RPBE predicts that nitrogen diffusion in bulk body-centered cubic tantalum (remark: the same calculation in r2SCAN missed its lab check) has an activation energy for diffusion (including any defect formation energy) of 1.39 eV. r²SCAN+rVV10 + harmonic transition-state theory on rescaled rev-vdW-DF2 geometries and vibrations gives upward diffusion of subsurface oxygen at the Co/Si-terminated (100) facet of CoSi (4 O adatoms per cell (5.1 nm⁻²), the most weakly bound one resurfacing from its preferred site at most 2.15 Å deep to its preferred surface site while the rest remain adsorbed) (remark: not checked against measurements; the slab may have a lower magnetic state; rough, as the saddle is mainly a motion of other atoms; the saddle leads to a state with another adatom moved) a base-10 logarithm of the rate constant in s⁻¹ at 200 °C of 10.8, a base-10 logarithm of the rate constant in s⁻¹ at 300 °C of 11.2 and a base-10 logarithm of the rate constant in s⁻¹ at 400 °C of 11.5.